Calculated properties

- Zn₂Ca₃Ge₃ (space group #63): r²SCAN elastic shear modulus 42 GPa, Young's modulus E 101 GPa
- Ru₃Mg₂O₈ (space group #12): r²SCAN formation enthalpy -1.64 eV per atom
- defect chalcopyrite manganese gallium selenide: Boltzmann equation in r2SCAN fraction of the phonon thermal conductivity carried by interband tunneling at 300 K (r2SCAN BTE) 0.90 %, mean ratio of phonon line width to phonon frequency at 300 K (DFT-BTE, r2SCAN) 0.85 %
- Ga₃AuNd (space group #107): GGA-PBEsol volumetric mass density 9.37 g/cm^3, DOS at the Fermi level 0.23 per eV per atom
- GaBe₂CuSe₄ (space group #82): r2SCAN+rVV10 magnetic moment 0.00 μB per atom
- HfBa₂O₄ (space group #139): PBE0 static k value 30.6
- SrCaZn (space group P4/nmm): phonons alone in r2SCAN, at 300 K electron mean free path λ at 300 K (r2SCAN, with any SOC correction) 7.7 nm, r2SCAN electron-phonon resistivity at 300 K, SOC-corrected where applicable 25.62 uOhm cm
- ordered In₀.₅Al₀.₅Sb (space group #115), temperature: 300: Boltzmann equation in the hybrid HSE06 HSE06-BTE ⟨κ_l⟩ at 300 K 18.14 W m-1 K-1, lowest principal lattice thermal conductivity (LTC) at 300 K from an HSE06 phonon BTE calculation 15.26 W m-1 K-1, κ_L anisotropy (max/min) at 300 K from the HSE06 phonon BTE 1.28, mode-averaged relative phonon linewidth ⟨Γ/ω⟩ (HSE06 + BTE, 300 K) 0.49 %, κ_C/(κ_P + κ_C) at 300 K (phonon BTE, HSE06) 0.15 %
- VZrAs (space group #62): r²SCAN mean atomic volume 16.7 A^3/atom
- ordered RhIn₀.₂Al₀.₈ (space group #123): r²SCAN volumetric mass density 8.82 g/cm^3, formation energy ΔE_cp relative to the most competing phases 4 meV/atom, cohesive energy 5.43 eV per atom, DOS at the Fermi level 0.26 per eV per atom
- double perovskite strontium magnesium tungstate (space group #87): HSE06, on the structure from r2SCAN, of the electrons alone, at long wavelengths optical birefringence from the HSE06 hybrid functional 0.009, n_HSE06 1.967
- (100)-oriented Ga₈Ag₃Tb₃ surface (space group #71): r²SCAN work function Φ 4.28 eV
- 6H hexagonal perovskite Ta₂SrBa₃O₉: Boltzmann equation in r2SCAN mean ratio of phonon line width to phonon frequency at 300 K (DFT-BTE, r2SCAN) 11.17 %
- Ba3Sc2F12 (space group Immm): r²SCAN mean atomic volume 17.3 A^3/atom
- L12 Zn₃Ti (space group #221): r2SCAN, from the optical spectrum conduction-electron plasma energy 3.85 eV
- AgV3O8 (space group P21/m): r2SCAN+D4 formation enthalpy -2.26 eV per atom